Calculated properties

With ωB97M-V/C-PCM//B3LYP-D4, we obtain for aqueous-phase oxidation by H2O2 of the Si-H bond in silicon modeled as a SiH(SiH3)2-H cluster (stepwise oxidative pathway, 1 M etchant, 2 added explicit waters) (remark: this method missed its lab check) an effective activation Gibbs energy at 25 °C (maximum rise above the lowest preceding minimum, reactants included) of 145.2 kJ mol⁻¹ and a log10 k (Eyring, per bond, k in s⁻¹, 25 °C, 1 M etchant) of -12.6. With r²SCAN-D4/SMD//B3LYP-D4, we obtain for Si–N bond cleavage in Si(NH2)2F-NHSiH3 (a silicon nitride cluster model) by HF2⁻ with NH4⁺ in aqueous solution (associative mechanism, not the lowest pathway located, 3 additional explicit waters, preformed etchant complex at 1 mol/L) (remark: this method missed its lab check; ωB97M-V's Si-N barriers are far below those from measured etch rates) an effective activation Gibbs energy at 25 °C (maximum rise above the lowest preceding minimum, reactants included) of 59.6 kJ mol⁻¹. Calculations on the breaking of the W-O bond in a cluster model of WO3, WO2(OH)-OWO2OH, on reaction with HF in the aqueous phase (explicit solvation by 2 extra H2O, etchant conc. 1 M, alternate mechanism to the lowest found, via initial addition of the new ligand to the metal) with LC-ωPBE-D3(BJ)/SMD//B3LYP-D4 (remark: this method missed its lab check; the vibrations don't confirm a saddle; the metal has fewer neighbors than in many solids, so may react far more easily than its film; the metal may hold too few waters; ωB97M-V's barriers on metals are below measured ones; forms with a further bridge, which can be much lower, were left out) yield an effective activation Gibbs energy at 25 °C (maximum rise above the lowest preceding minimum, reactants included) of 48.1 kJ mol⁻¹. Calculations on aqueous Si–N bond cleavage in Si(OH)3-NHSiF3 (Si3N4 cluster model) by H2O with the assistance of H3PO4 (3 additional explicit water molecules, 1 M etchant, associative mechanism) with r²SCAN-D4/SMD//B3LYP-D4 (remark: this method missed its lab check; ωB97M-V's Si-N barriers are far below those from measured etch rates) yield an effective activation Gibbs energy at 25 °C (maximum rise above the lowest preceding minimum, reactants included) of 64.4 kJ mol⁻¹ and a log10 k (Eyring, per bond, k in s⁻¹, 25 °C, 1 M etchant) of 1.5. With PBE0-D3(BJ)/SMD//B3LYP-D4, we obtain for breaking of the Ge–O bond of cluster Ge(GeH3)3–OGeH3 (model of the native oxide on germanium) by H3PO4 in water (extra explicit waters: 3, etchant: 1 M, mechanism: direct (no adduct), path: alternative to the lowest found) (remark: this method missed its lab check) an effective activation Gibbs energy at 25 °C (maximum rise above the lowest preceding minimum, reactants included) of 61.5 kJ mol⁻¹. With PBE0-D3(BJ)/SMD//B3LYP-D4, we obtain for the aqueous oxidation of the Ge-H bond of Ge(GeH3)3-H (a cluster model of germanium) by H2O2 with HCl (3 further explicit waters, etchant at 1 mol/L, its parts already together, one-step oxidation) (remark: this method missed its lab check; ωB97M-V's barriers for Ge and SiGe are far above those from measured etch rates) an effective activation Gibbs energy at 25 °C (maximum rise above the lowest preceding minimum, reactants included) of 102.5 kJ mol⁻¹ and a log10 of the Eyring rate constant per bond (s⁻¹) at 25 °C and 1 M preassociated etchant of -5.2. Calculations on aqueous cleavage of the Hf-O bond in Hf(OH)3-OTi(OH)3 (cluster model of doped or mixed HfO2) by HF2⁻ (explicit solvation by 3 extra H2O, etchant conc. 1 M, alternate mechanism to the lowest found, via initial addition of the new ligand to the metal) with ωB97M-V/C-PCM//B3LYP-D4 (remark: this method missed its lab check; the metal has fewer neighbors than in many solids, so may react far more easily than its film; the metal may hold too few waters; ωB97M-V's barriers on metals are below measured ones; forms with a further bridge, which can be much lower, were left out) yield an effective activation Gibbs energy at 25 °C (maximum rise above the lowest preceding minimum, reactants included) of 93.6 kJ mol⁻¹. Calculations on Si-O scission by HO2⁻(aq) (no O-O scission in the anion, SiO2 modeled as the cluster Si(OSiH3)2F-OSiH3) (3 additional explicit water molecules, 1 M etchant, associative mechanism) with LC-ωPBE-D3(BJ)/SMD//B3LYP-D4 (remark: this method missed its lab check; another of the molecules may react from a side branch more easily) yield an effective activation Gibbs energy at 25 °C (maximum rise above the lowest preceding minimum, reactants included) of 65.8 kJ mol⁻¹ and a log10 k (Eyring, per bond, k in s⁻¹, 25 °C, 1 M etchant) of 1.3. With r²SCAN-D4/SMD//B3LYP-D4, we obtain for Si-C bond breaking by HF in the water-solvated Si(OH)3-CH3 cluster model of a low-permittivity organosilicate (6 additional explicit water molecules, 1 M etchant, associative mechanism) (remark: this method missed its lab check) an effective activation Gibbs energy at 25 °C (maximum rise above the lowest preceding minimum, reactants included) of 150.5 kJ mol⁻¹ and a log10 k (Eyring, per bond, k in s⁻¹, 25 °C, 1 M etchant) of -13.6. With r²SCAN-D4/SMD//B3LYP-D4, we obtain for F⁻-induced Zr–O bond scission in the ZrO2 model cluster Zr(OH)3-OZr(OH)3 in water (no further explicit waters, etchant at 1 mol/L, an alternative to the lowest path found, a path on which the metal first binds the new group) (remark: this method missed its lab check; the metal has fewer neighbors than in many solids, so may react far more easily than its film; the metal may hold too few waters; with so few waters the barrier may be far off; ωB97M-V's barriers on metals are below measured ones; forms with a further bridge, which can be much lower, were left out) an effective activation Gibbs energy at 25 °C (maximum rise above the lowest preceding minimum, reactants included) of 85.4 kJ mol⁻¹. With PBE0-D3(BJ)/SMD//B3LYP-D4, we obtain for the aqueous cleavage of the Si-N bond of SiF3-NHCH3 (a cluster model of SiCN) by OH⁻ (3 further explicit waters, etchant at 1 mol/L, an alternative to the lowest path found, associative path) (remark: this method missed its lab check; ωB97M-V's Si-N barriers are far below those from measured etch rates) an effective activation Gibbs energy at 25 °C (maximum rise above the lowest preceding minimum, reactants included) of 41.3 kJ mol⁻¹. With ωB97M-V/C-PCM//B3LYP-D4, we obtain for attack of H2O2 on the oxidized hafnium nitride surface model HfF3-NH2 in water that cleaves Hf–N and leaves O–O intact (1 M etchant, 3 more waters treated explicitly, bond from the metal to the incoming group forms first) (remark: this method missed its lab check; the metal has fewer neighbors than in many solids, so may react far more easily than its film; the metal may hold too few waters; ωB97M-V's barriers on metals are below measured ones) an effective activation Gibbs energy at 25 °C (maximum rise above the lowest preceding minimum, reactants included) of 43.2 kJ mol⁻¹ and a log10 k (Eyring, per bond, k in s⁻¹, 25 °C, 1 M etchant) of 5.2. With ωB97M-V/C-PCM//B3LYP-D4, we obtain for the aqueous cleavage of the Si-O bond of Si(CH3)2-O in the ring Si(CH3)2O(SiH2O)2 (a cluster model of a low-k organosilicate) by HF with H3O⁺ (3 additional explicit water molecules, 1 M preassociated etchant, direct pathway without adduct formation) (remark: this method missed its lab check) an effective activation Gibbs energy at 25 °C (maximum rise above the lowest preceding minimum, reactants included) of 96.9 kJ mol⁻¹ and a log10 of the Eyring rate constant per bond (s⁻¹) at 25 °C and 1 M preassociated etchant of -4.2. Calculations on the breaking of the Si-O bond in a cluster model of SiO2, Si(OH)2F-OSi(OH)3, on reaction with H3PO4 in the aqueous phase (1 extra explicit H2O, etchant concentration 1 mol/L, stepwise via adduct) with r²SCAN-D4/SMD//B3LYP-D4 (remark: this method missed its lab check) yield an effective activation Gibbs energy at 25 °C (maximum rise above the lowest preceding minimum, reactants included) of 57.2 kJ mol⁻¹ and a log10 k (Eyring, per bond, k in s⁻¹, 25 °C, 1 M etchant) of 2.8. Calculations on acidic In–As hydrolysis (cluster: In(OH)2(H2O)-AsH2, model for: InAs, etchant: aq. H3O⁺) (with 6 extra water molecules treated explicitly, 1 mol L⁻¹ etchant, via hydrolysis) with ωB97M-V/C-PCM//B3LYP-D4 (remark: this method missed its lab check; the metal has fewer neighbors than in many solids, so may react far more easily than its film; the metal may hold too few waters; ωB97M-V's barriers on metals are below measured ones) yield an effective activation Gibbs energy at 25 °C (maximum rise above the lowest preceding minimum, reactants included) of 109.7 kJ mol⁻¹ and a log10 k (Eyring, per bond, k in s⁻¹, 25 °C, 1 M etchant) of -6.4. With PBE0-D3(BJ)/SMD//B3LYP-D4, we obtain for the oxidative reaction of CH3C(O)OOH with the Ge–Ge linkage of Ge(OH)F2–GeH3 (a molecular model of germanium) in aqueous medium (stepwise oxidative pathway, 1 M etchant, 3 added explicit waters) (remark: this method missed its lab check; B3LYP-D4 and ωB97M-V disagree, so the saddle may be misplaced; ωB97M-V's barriers for Ge and SiGe are far above those from measured etch rates) an effective activation Gibbs energy at 25 °C (maximum rise above the lowest preceding minimum, reactants included) of 86.1 kJ mol⁻¹ and a log10 k (Eyring, per bond, k in s⁻¹, 25 °C, 1 M etchant) of -2.3. With ωB97M-V/SMD//B3LYP-D4, we obtain for the Sn-O bond-breaking step in wet etching of a tin-oxo resist by aqueous HF (cluster model Sn(CH3)(OH)2-OSn(OH)2CH3) (1 M etchant, 3 more waters treated explicitly, bond from the metal to the incoming group forms first) (remark: this method missed its lab check; the metal has fewer neighbors than in many solids, so may react far more easily than its film; the metal may hold too few waters; ωB97M-V's barriers on metals are below measured ones; forms with a further bridge, which can be much lower, were left out) an effective activation Gibbs energy at 25 °C (maximum rise above the lowest preceding minimum, reactants included) of 25.2 kJ mol⁻¹ and a log10 k (Eyring, per bond, k in s⁻¹, 25 °C, 1 M etchant) of 8.4. With r²SCAN-D4/SMD//B3LYP-D4, we obtain for the breaking of the Si-N bond by H2F3⁻(aq) in SiN_x modeled as the cluster Si(NHSiH3)2(NH2)-NHSiH3 (3 additional explicit water molecules, 1 M etchant, associative mechanism) (remark: this method missed its lab check; probably overstates the barrier, as another protonated group would leave first; ωB97M-V's Si-N barriers are far below those from measured etch rates) an effective activation Gibbs energy at 25 °C (maximum rise above the lowest preceding minimum, reactants included) of 38.4 kJ mol⁻¹ and a log10 k (Eyring, per bond, k in s⁻¹, 25 °C, 1 M etchant) of 6.1. Calculations on the hydrolytic cleavage of Si-O in SiH3-OH facilitated by H3PO4, in water (3 additional explicit water molecules, 1 M etchant, associative mechanism) with ωB97M-V/C-PCM//B3LYP-D4 (remark: this method missed its lab check) yield an effective activation Gibbs energy at 25 °C (maximum rise above the lowest preceding minimum, reactants included) of 59.1 kJ mol⁻¹ and a log10 k (Eyring, per bond, k in s⁻¹, 25 °C, 1 M etchant) of 2.4. With PBE0-D3(BJ)/SMD//B3LYP-D4, we obtain for the aqueous reaction of water with the SiO2 model cluster SiF3-OSiH3 that breaks the Si–O bond (associative route in pure H₂O, 6 explicit waters in addition to the reactants) (remark: this method missed its lab check; rough, as its top isn't a saddle) a Gibbs free energy barrier at 25 °C (largest rise from the reactants or any preceding minimum, including off-path minima) of 27.7 kJ mol⁻¹ and a log10 of the per-bond transition state theory rate in s⁻¹ at 25 °C in pure H2O of 7.9. With r²SCAN-D4/SMD//B3LYP-D4, we obtain for the oxidative attack of peracetic acid on the Ge–Si bond of Ge(SiH3)(OH)F–SiH3 (a cluster mimicking SiGe) in aqueous medium (with 3 more explicit water molecules and 1 mol dm⁻³ etchant, oxidation in more than one step, not the most favourable route found) (remark: this method missed its lab check; ωB97M-V's barriers for Ge and SiGe are far above those from measured etch rates) an effective activation Gibbs energy at 25 °C (maximum rise above the lowest preceding minimum, reactants included) of 67.3 kJ mol⁻¹. Calculations on the aqueous wet-etch step in which HF breaks the Si-Br bond of Si(SiH3)3-Br (a cluster model for silicon previously etched with a halogen) (3 additional explicit water molecules, 1 M etchant, associative mechanism) with DLPNO-CCSD(T)/CBS//B3LYP-D4 plus ωB97M-V/SMD solvation (remark: this method missed its lab check) yield an effective activation Gibbs energy at 25 °C (maximum rise above the lowest preceding minimum, reactants included) of 43.8 kJ mol⁻¹ and a log10 k (Eyring, per bond, k in s⁻¹, 25 °C, 1 M etchant) of 5.1. With LC-ωPBE-D3(BJ)/SMD//B3LYP-D4, we obtain for the aqueous cleavage of the Y-O bond of Y(OH)2(H2O)-OY(OH)2(H2O) (a cluster model of Y2O3) by HF with H3O⁺ (3 further explicit waters, etchant at 1 mol/L, its parts already together, an alternative to the lowest path found, a path on which the metal first binds the new group) (remark: this method missed its lab check; the metal has fewer neighbors than in many solids, so may react far more easily than its film; the metal may hold too few waters; ωB97M-V's barriers on metals are below measured ones; forms with a further bridge, which can be much lower, were left out) an effective activation Gibbs energy at 25 °C (maximum rise above the lowest preceding minimum, reactants included) of 42.3 kJ mol⁻¹. Calculations on the Si-N cleavage reaction in the SiN_x wet etch by aqueous HF (model cluster Si(NH2)3-NH2) (2 additional explicit water molecules, 1 M etchant, associative mechanism) with ωB97M-V/SMD//B3LYP-D4 (remark: this method missed its lab check; ωB97M-V's Si-N barriers are far below those from measured etch rates) yield an effective activation Gibbs energy at 25 °C (maximum rise above the lowest preceding minimum, reactants included) of 14.3 kJ mol⁻¹ and a log10 k (Eyring, per bond, k in s⁻¹, 25 °C, 1 M etchant) of 10.3. Calculations on the aqueous cleavage of the Ti-O bond of Ti(OH)2F-OTi(OH)3 (a cluster model of TiO2) by H2O2 (keeping its O-O bond) (3 further explicit waters, etchant at 1 mol/L, an alternative to the lowest path found, a path on which the metal first binds the new group) with ωB97M-V/SMD//B3LYP-D4 (remark: this method missed its lab check; the metal has fewer neighbors than in many solids, so may react far more easily than its film; the metal may hold too few waters; ωB97M-V's barriers on metals are below measured ones; forms with a further bridge, which can be much lower, were left out) yield an effective activation Gibbs energy at 25 °C (maximum rise above the lowest preceding minimum, reactants included) of 50.8 kJ mol⁻¹. With DLPNO-CCSD(T)/CBS//B3LYP-D4 plus ωB97M-V/SMD solvation, we obtain for the aqueous oxidation of the Si-P bond of SiH2(OH)-PH2 (a cluster model of phosphorus-doped silicon) by ClO⁻ (alternative to the lowest reaction path found, via single-step oxidation, 3 extra explicit waters, c(etchant) = 1 mol/L) (remark: this method missed its lab check; only the oxidant's O transfer was searched, and its Cl transfer may be much faster) an effective activation Gibbs energy at 25 °C (maximum rise above the lowest preceding minimum, reactants included) of 43.7 kJ mol⁻¹. Calculations on acidic Zr–O hydrolysis (cluster: ZrF3-OZr(OH)3, model for: ZrO2, etchant: aq. H3O⁺) (with 3 extra water molecules treated explicitly, 1 mol L⁻¹ etchant, via hydrolysis) with ωB97M-V/C-PCM//B3LYP-D4 (remark: this method missed its lab check; the metal has fewer neighbors than in many solids, so may react far more easily than its film; the metal may hold too few waters; ωB97M-V's barriers on metals are below measured ones; forms with a further bridge, which can be much lower, were left out) yield an effective activation Gibbs energy at 25 °C (maximum rise above the lowest preceding minimum, reactants included) of 65.9 kJ mol⁻¹ and a log10 k (Eyring, per bond, k in s⁻¹, 25 °C, 1 M etchant) of 1.3. Calculations on the Ge(GeH3)F2-H + CH3CO3H reaction (Ge–H oxidation in water, Ge cluster model) (stepwise oxidative pathway, 1 M etchant, 3 added explicit waters) with LC-ωPBE-D3(BJ)/SMD//B3LYP-D4 (remark: this method missed its lab check; ωB97M-V's barriers for Ge and SiGe are far above those from measured etch rates) yield an effective activation Gibbs energy at 25 °C (maximum rise above the lowest preceding minimum, reactants included) of 147.0 kJ mol⁻¹ and a log10 k (Eyring, per bond, k in s⁻¹, 25 °C, 1 M etchant) of -13.0. Calculations on aq. H2O2 oxidation of GeH2(OH)-SnH3 (Ge-Sn bond, GeSn cluster model) (stepwise oxidative pathway, 1 M etchant, 3 added explicit waters) with ωB97M-V/C-PCM//B3LYP-D4 (remark: this method missed its lab check) yield an effective activation Gibbs energy at 25 °C (maximum rise above the lowest preceding minimum, reactants included) of 130.0 kJ mol⁻¹ and a log10 k (Eyring, per bond, k in s⁻¹, 25 °C, 1 M etchant) of -10.0. Calculations on aq. H2O2 oxidation of Al(OH)2(H2O)-PH2 (Al-P bond, AlP cluster model) (stepwise oxidative pathway, 1 M etchant, 3 added explicit waters) with LC-ωPBE-D3(BJ)/SMD//B3LYP-D4 (remark: this method missed its lab check; B3LYP-D4 and ωB97M-V disagree, so the saddle may be misplaced; the metal has fewer neighbors than in many solids, so may react far more easily than its film; the metal may hold too few waters; ωB97M-V's barriers on metals are below measured ones) yield an effective activation Gibbs energy at 25 °C (maximum rise above the lowest preceding minimum, reactants included) of 95.8 kJ mol⁻¹ and a log10 k (Eyring, per bond, k in s⁻¹, 25 °C, 1 M etchant) of -4.0. Calculations on the aqueous cleavage of the In-P bond of In(OH)2(H2O)-PH2 (a cluster model of InP) by OH⁻ (2 further explicit waters, etchant at 1 mol/L, hydrolysis) with ωB97M-V/C-PCM//B3LYP-D4 (remark: this method missed its lab check; the metal has fewer neighbors than in many solids, so may react far more easily than its film; the metal may hold too few waters; ωB97M-V's barriers on metals are below measured ones) yield an effective activation Gibbs energy at 25 °C (maximum rise above the lowest preceding minimum, reactants included) of 108.7 kJ mol⁻¹ and a log10 k (Eyring, per bond, k in s⁻¹, 25 °C, 1 M etchant) of -6.3. Calculations on the aqueous cleavage of the P-O bond of PO(OH)2-OPO(OH)2 (a cluster model of phosphosilicate glass) by H3PO4 (3 further explicit waters, etchant at 1 mol/L, a second alternative to the lowest path found, dissociative path) with LC-ωPBE-D3(BJ)/SMD//B3LYP-D4 (remark: this method missed its lab check; rough, as a constrained structure stands in for a saddle) yield an effective activation Gibbs energy at 25 °C (maximum rise above the lowest preceding minimum, reactants included) of 137.9 kJ mol⁻¹.